Computed values

SnS (space group Pnma), +1% uniaxial strain along [001] by DFT-PBEsol → longest Sn–X distance (X = first-shell neighbor) 2.670 Å, average lateral strain -0.295 %
SnGe (space group C2/m), +0.75% biaxial strain in the (001) plane by DFT-PBEsol → longest Sn–X distance (X = first-shell neighbor) 3.629 Å, strain perpendicular to the (001) plane -0.541 %
monoclinic Au-Cu-Sn compound AuCu3Sn4 (space group C2/m, monoclinic), biaxially strained by -1.5% in the (001) plane by DFT-PBEsol → longest Sn–X distance (X = first-shell neighbor) 2.806 Å
orthorhombic ordered Sn0.125Ge0.125Si0.75 (space group Amm2, orthorhombic), uniaxial [010] strain of +1.6% by DFT-r2SCAN → longest Sn–X distance (X = first-shell neighbor) 2.550 Å, average lateral strain -0.332 %
monoclinic SnGe2 (tin germanide) (space group C2/m, monoclinic), biaxially strained by +1% in the (001) plane by DFT-PBEsol → longest Sn–X distance (X = first-shell neighbor) 2.832 Å, strain perpendicular to the (001) plane -0.722 %
orthorhombic ordered SnS0.125Te0.875 (space group Pmmm, orthorhombic), biaxially strained by -1% in the (100) plane by DFT-PBEsol → longest Sn–X distance (X = first-shell neighbor) 3.252 Å, strain perpendicular to the (100) plane 0.708 %
monoclinic ordered Sn0.5Si0.5O2 (space group P2_1/c, monoclinic), at 4 GPa by DFT-PBEsol → longest Sn–X distance (X = first-shell neighbor) 2.085 Å, ΔV/V -1.748 %
monoclinic SnGeSiN4 (space group Pm, monoclinic), biaxially strained by +2% in the (001) plane by DFT-PBE → longest Sn–X distance (X = first-shell neighbor) 2.116 Å, strain perpendicular to the (001) plane -1.654 %
orthorhombic ordered Sn0.75Ge0.25O2 (space group Immm, orthorhombic), uniaxial [010] strain of +0.75% by DFT-PBE → longest Sn–X distance (X = first-shell neighbor) 2.114 Å, average lateral strain -0.095 %
orthorhombic Sn2ZnO3 (tin zinc oxide) (space group Cmm2, orthorhombic), at 3 GPa by r2SCAN+D3(BJ) → longest Sn–X distance (X = first-shell neighbor) 2.198 Å, ΔV/V -8.168 %
orthorhombic SnPb2SiGe4 (space group Amm2, orthorhombic), biaxially strained by +0.75% in the (010) plane by DFT-r2SCAN → longest Sn–X distance (X = first-shell neighbor) 2.667 Å, strain perpendicular to the (010) plane -0.390 %
monoclinic Sn4S5Se2Te (space group Cm, monoclinic), biaxially strained by +1.5% in the (001) plane by DFT-r2SCAN → longest Sn–X distance (X = first-shell neighbor) 2.898 Å, strain perpendicular to the (001) plane -0.695 %
Sr2PbSnO6 (space group C2/m), +1.5% biaxial strain in the (001) plane by DFT-PBE → longest Sn–X distance (X = first-shell neighbor) 2.108 Å, strain perpendicular to the (001) plane -1.221 %
epsilon-Ag3Sn (space group Pmmn), +3% biaxial strain in the (010) plane by DFT-PBEsol → longest Sn–X distance (X = first-shell neighbor) 3.043 Å, strain perpendicular to the (010) plane -2.509 %
Ni3Sn2Bi2 (space group C2/m), -0.75% biaxial strain in the (001) plane by DFT-PBEsol → longest Sn–X distance (X = first-shell neighbor) 2.799 Å, strain perpendicular to the (001) plane 0.786 %
orthorhombic Ag-Cu-Sn compound Ag3Cu3Sn2 (space group Amm2, orthorhombic), uniaxial [010] strain of +1% by DFT-PBE → longest Sn–X distance (X = first-shell neighbor) 3.291 Å, average lateral strain -0.349 %
monoclinic SnGeSi10 (space group Cm, monoclinic), biaxially strained by -2% in the (100) plane by DFT-r2SCAN → longest Sn–X distance (X = first-shell neighbor) 2.534 Å, strain perpendicular to the (100) plane 0.858 %
orthorhombic ordered Si0.5Sn0.5 (space group Fmmm, orthorhombic), biaxially strained by -1.2% in the (010) plane by DFT-PBEsol → longest Sn–X distance (X = first-shell neighbor) 2.744 Å, strain perpendicular to the (010) plane 1.013 %
orthorhombic Mn-Hg-Sn compound Mn2HgSn (space group Pmmm, orthorhombic), biaxially strained by +3% in the (100) plane by DFT-PBE → longest Sn–X distance (X = first-shell neighbor) 3.156 Å, strain perpendicular to the (100) plane -3.032 %
orthorhombic CdSbSnI (space group Pmmn, orthorhombic), at 2 GPa by PBE+D3(BJ) → longest Sn–X distance (X = first-shell neighbor) 3.402 Å, ΔV/V -5.221 %
orthorhombic Sn2CSi5 (space group Cmm2, orthorhombic), at 2 GPa by DFT-r2SCAN → longest Sn–X distance (X = first-shell neighbor) 2.529 Å, ΔV/V -2.096 %
monoclinic SnGeGaSb3Te8 (space group Pm, monoclinic), uniaxial [010] strain of -2.4% by PBE+D3(BJ) → longest Sn–X distance (X = first-shell neighbor) 3.052 Å, average lateral strain 0.796 %
orthorhombic ordered CoSn0.5Si0.5 (space group Imm2, orthorhombic), biaxially strained by -2% in the (100) plane by DFT-PBE → longest Sn–X distance (X = first-shell neighbor) 2.666 Å, strain perpendicular to the (100) plane 1.526 %
orthorhombic ordered Sn0.25Si0.75 (space group Fmm2, orthorhombic), uniaxial [001] strain of +2% by DFT-PBEsol → longest Sn–X distance (X = first-shell neighbor) 2.629 Å, average lateral strain -0.629 %
orthorhombic ordered Ge0.5Sn0.5O2 (space group Cmmm, orthorhombic), uniaxial [010] strain of -3% by DFT-PBEsol → longest Sn–X distance (X = first-shell neighbor) 2.047 Å, average lateral strain 0.322 %
orthorhombic ordered Sn0.25Si0.75O2 (space group Cmmm, orthorhombic), uniaxial [001] strain of -1.6% by DFT (LDA) → longest Sn–X distance (X = first-shell neighbor) 2.007 Å, average lateral strain 0.505 %
orthorhombic Zr-Ag-Sn compound ZrAg5Sn2 (space group Pmm2, orthorhombic), biaxially strained by -1% in the (100) plane by DFT-r2SCAN → longest Sn–X distance (X = first-shell neighbor) 3.355 Å, strain perpendicular to the (100) plane 0.957 %
orthorhombic Si2CSn (space group Pmm2, orthorhombic), at 5 GPa by DFT-PBEsol → longest Sn–X distance (X = first-shell neighbor) 2.202 Å, ΔV/V -4.277 %
monoclinic Ni-Cu-Sn compound Ni3Cu3Sn2 (space group Pm, monoclinic), biaxially strained by -1.5% in the (001) plane by DFT-PBE → longest Sn–X distance (X = first-shell neighbor) 2.786 Å, strain perpendicular to the (001) plane 1.800 %
monoclinic Sn2CSiO8 (space group C2, monoclinic), biaxially strained by +3% in the (100) plane by DFT-PBE → longest Sn–X distance (X = first-shell neighbor) 2.017 Å, strain perpendicular to the (100) plane -2.448 %
orthorhombic SnSi11 (tin silicide) (space group C222, orthorhombic) by DFT-r2SCAN → longest Sn–X distance (X = first-shell neighbor) 2.830 Å
monoclinic SnSiS2Se2 (space group C2, monoclinic), biaxially strained by +4.5% in the (001) plane by DFT-PBEsol → longest Sn–X distance (X = first-shell neighbor) 2.557 Å, strain perpendicular to the (001) plane -3.414 %